## ordered Hf₀.₅Zr₀.₅As₀.₅P₀.₅ (P6̄m2, #187)
DFT-LDA results
calculated E_gap: 0.00 eV

## TaHf₅SiC₃ (P3m1, #156)
HSE12 results
calculated E_gap: 0.00 eV